Computed values

r2SCAN+rVV10 run on Ta2Mo2SeTe7 [Pm, No. 6] finished: shortest distance from Te to its first shell of neighbours = 2.694 Å, longest distance from Te to its first shell of neighbours = 2.892 Å
PBE+D3(BJ) run on ordered Mo0.25W0.75Te2 [Pm, No. 6], ε_[100] = -2.4%, uniaxial finished: shortest distance from Te to its first shell of neighbours = 2.707 Å
PBE+D3(BJ) run on WMoTe4 [P21/m] finished: shortest distance from Te to its first shell of neighbours = 2.696 Å, longest distance from Te to its first shell of neighbours = 2.814 Å
LDA run on ordered Sn0.5Ge0.5Te [Cm, No. 8], -1.5% (100) biaxial strain (remark: doubtful) finished: shortest distance from Te to its first shell of neighbours = 2.846 Å